{"formula": "LiSrBi₂Br", "sg": "Pmmn, orthorhombic", "xc": "r2SCAN+rVV10", "D_calc [g/cc]": 6.82, "energy relative to competing phases [meV atom⁻¹]": 40, "cohesive energy Ec [eV atom⁻¹]": 3.12, "N(EF) [per eV per atom]": 0.28}
{"formula": "RbTeO₃", "sg": "R3m, rhombohedral", "xc": "DFT-r2SCAN", "D_calc [g/cc]": 5.89, "energy relative to competing phases [meV atom⁻¹]": 132, "cohesive energy Ec [eV atom⁻¹]": 3.59}
{"formula": "AlVO4", "sg": "C2221", "xc": "DFT-r2SCAN", "D_calc [g/cc]": 1.93, "cohesive energy Ec [eV atom⁻¹]": 6.09}
{"formula": "Na₂HgGeO₄", "sg": "I-4, tetragonal", "xc": "DFT-r2SCAN", "D_calc [g/cc]": 5.37, "energy relative to competing phases [meV atom⁻¹]": 46, "cohesive energy Ec [eV atom⁻¹]": 3.75}
{"formula": "RaHfS₃", "sg": "P6₃/mmc, hexagonal", "xc": "r2SCAN+rVV10", "D_calc [g/cc]": 6.44, "energy relative to competing phases [meV atom⁻¹]": 37, "cohesive energy Ec [eV atom⁻¹]": 5.62}
{"formula": "LiAl(SeO₃)₂", "sg": "P3, trigonal", "xc": "DFT-r2SCAN", "D_calc [g/cc]": 3.83, "energy relative to competing phases [meV atom⁻¹]": 54, "cohesive energy Ec [eV atom⁻¹]": 4.40}
{"formula": "GaRhO₃", "sg": "Pna2₁, orthorhombic", "xc": "DFT-r2SCAN", "D_calc [g/cc]": 7.47, "cohesive energy Ec [eV atom⁻¹]": 4.80}
{"formula": "Y₄SiSb₂Br", "sg": "I4/mmm, tetragonal", "xc": "DFT-r2SCAN", "D_calc [g/cc]": 5.26, "energy relative to competing phases [meV atom⁻¹]": 45, "N(EF) [per eV per atom]": 0.29}
{"formula": "Ni₂TaTe₃", "sg": "P2₁/m, monoclinic", "xc": "r2SCAN+rVV10", "D_calc [g/cc]": 8.93, "energy relative to competing phases [meV atom⁻¹]": 108, "cohesive energy Ec [eV atom⁻¹]": 4.55, "N(EF) [per eV per atom]": 0.55}
{"formula": "Li4ZnAs2", "sg": "Pmn21", "xc": "r2SCAN+rVV10", "D_calc [g/cc]": 3.75, "cohesive energy Ec [eV atom⁻¹]": 2.76}
{"formula": "CsLiMoO₄", "sg": "I-4, tetragonal", "xc": "r2SCAN+rVV10", "D_calc [g/cc]": 3.58, "energy relative to competing phases [meV atom⁻¹]": -8, "cohesive energy Ec [eV atom⁻¹]": 5.16}
{"formula": "Cs2Nb3TcO12", "sg": "R3m", "xc": "DFT-r2SCAN", "D_calc [g/cc]": 4.80, "energy relative to competing phases [meV atom⁻¹]": 45, "cohesive energy Ec [eV atom⁻¹]": 5.87}
{"formula": "ThSi2-type YSi₂", "sg": "I4₁/amd, tetragonal", "xc": "r2SCAN+rVV10", "D_calc [g/cc]": 4.22, "energy relative to competing phases [meV atom⁻¹]": 74, "cohesive energy Ec [eV atom⁻¹]": 5.25, "N(EF) [per eV per atom]": 0.41, "measured": "density 4.39 g/cm³ (tetragonal, theoretical density)"}
{"formula": "SrRh2B2", "sg": "Fddd", "xc": "DFT-r2SCAN", "D_calc [g/cc]": 6.94, "energy relative to competing phases [meV atom⁻¹]": -38, "cohesive energy Ec [eV atom⁻¹]": 5.66, "N(EF) [per eV per atom]": 0.18}
{"formula": "Rh₂S₃", "sg": "P2₁/m, monoclinic", "xc": "DFT-r2SCAN", "D_calc [g/cc]": 5.67, "cohesive energy Ec [eV atom⁻¹]": 4.51, "measured": "Rh2S3 (Pbcn): density 6.4 g/cm³ (298 K), cohesive energy 4.61 eV per atom"}
{"formula": "NaAu(SH)₂", "sg": "P-1, triclinic", "xc": "r2SCAN+rVV10", "D_calc [g/cc]": 4.25, "cohesive energy Ec [eV atom⁻¹]": 3.07}
{"formula": "SrTl₂Al₂", "sg": "I4/mmm, tetragonal", "xc": "r2SCAN+rVV10", "D_calc [g/cc]": 7.01, "cohesive energy Ec [eV atom⁻¹]": 2.95, "N(EF) [per eV per atom]": 0.306}
{"formula": "SrB2C2", "sg": "I4/mcm", "xc": "r2SCAN+rVV10", "D_calc [g/cc]": 3.76, "energy relative to competing phases [meV atom⁻¹]": -49, "cohesive energy Ec [eV atom⁻¹]": 6.38}
{"formula": "Cd(NH3)2Cl2", "sg": "C2/m", "xc": "r2SCAN+D4", "D_calc [g/cc]": 2.74, "energy relative to competing phases [meV atom⁻¹]": -66}
{"formula": "Mg₂Cu", "sg": "Pnma, orthorhombic", "xc": "DFT (LDA)", "D_calc [g/cc]": 3.74, "N(EF) [per eV per atom]": 0.35}
{"formula": "Lu₂SiCl₂", "sg": "R-3m, rhombohedral", "xc": "r2SCAN+D4", "D_calc [g/cc]": 6.00, "energy relative to competing phases [meV atom⁻¹]": 26}
{"formula": "YPtAs", "sg": "P6₃/mmc, hexagonal", "xc": "DFT-r2SCAN", "D_calc [g/cc]": 9.84, "energy relative to competing phases [meV atom⁻¹]": -28, "cohesive energy Ec [eV atom⁻¹]": 5.60, "N(EF) [per eV per atom]": 0.23}
{"formula": "La₅LuF₁₈", "sg": "P1, triclinic", "xc": "DFT-r2SCAN", "D_calc [g/cc]": 6.31, "energy relative to competing phases [meV atom⁻¹]": 19, "cohesive energy Ec [eV atom⁻¹]": 6.13}
{"formula": "RhSCl", "sg": "Pmmn", "xc": "r2SCAN+rVV10", "D_calc [g/cc]": 4.80, "cohesive energy Ec [eV atom⁻¹]": 4.16, "N(EF) [per eV per atom]": 0.018}
{"formula": "Ru₂OsIr₃Be₂", "sg": "P4/mmm, tetragonal", "xc": "DFT-r2SCAN", "D_calc [g/cc]": 16.68, "energy relative to competing phases [meV atom⁻¹]": 57, "cohesive energy Ec [eV atom⁻¹]": 6.47, "N(EF) [per eV per atom]": 0.62}
{"formula": "RuOsBeO", "sg": "Pmc2₁, orthorhombic", "xc": "DFT-r2SCAN", "D_calc [g/cc]": 12.52, "energy relative to competing phases [meV atom⁻¹]": 102, "cohesive energy Ec [eV atom⁻¹]": 6.66, "N(EF) [per eV per atom]": 0.38}
{"formula": "CaLaH4F", "sg": "R3m", "xc": "DFT-r2SCAN", "D_calc [g/cc]": 3.87, "energy relative to competing phases [meV atom⁻¹]": 48, "cohesive energy Ec [eV atom⁻¹]": 3.72}
{"formula": "NaLi4CuN2", "sg": "Immm", "xc": "DFT-r2SCAN", "D_calc [g/cc]": 2.55, "cohesive energy Ec [eV atom⁻¹]": 2.93}
{"formula": "La₂ZnO₄", "sg": "I4/mmm, tetragonal", "xc": "DFT-r2SCAN", "D_calc [g/cc]": 6.99, "energy relative to competing phases [meV atom⁻¹]": 73, "cohesive energy Ec [eV atom⁻¹]": 5.98}
{"formula": "Mg2Cu3Si", "sg": "P63/mmc", "xc": "DFT-r2SCAN", "D_calc [g/cc]": 5.30, "energy relative to competing phases [meV atom⁻¹]": -74, "cohesive energy Ec [eV atom⁻¹]": 3.54, "N(EF) [per eV per atom]": 0.20}
{"formula": "ordered Hg₀.₅Cd₀.₅O", "sg": "C2/m, monoclinic", "xc": "r2SCAN+D4", "D_calc [g/cc]": 9.30, "energy relative to competing phases [meV atom⁻¹]": -15}
{"formula": "CaCu₂", "sg": "Imma, orthorhombic", "xc": "rev-vdW-DF2", "D_calc [g/cc]": 5.07, "energy relative to competing phases [meV atom⁻¹]": -6, "N(EF) [per eV per atom]": 0.38}